First-principles data

According to HSE06, Sr$_{4}$PbTe$_{3}$Se$_{2}$ (space group Cm) (remark: doubtful: it includes the strain energy of another functional's geometry) has a formation energy referenced to the I4/m phases of Sr$_{4}$PbSe$_{5}$ and Sr$_{4}$PbTe$_{5}$ of 17.14 meV per atom.